Computed values

## Cu₅La₂Pd₅ [No. 47]
DFT-r2SCAN results
density of states at the Fermi level: 0.37 per eV per atom